Computed values

Task: estimate the LAK on r²SCAN geometries result for a Ga atom (bonded to 5 O; 3.17 Å from the defect) at an O vacancy holding one H (charge +1; as H on metal; the missing O was bonded to 3 In and 1 Zn; nearest metals In at 2.1 Å, In at 2.1 Å, In at 2.5 Å, Zn at 2.7 Å and Ga at 3.1 Å) in amorphous InGaZnO4 generated with a cooling rate of 3 K/ps (remark: such values missed their lab check; a learned potential made the glass).
Answer: ⁷¹Ga quadrupole coupling constant (C_Q) -16.0 MHz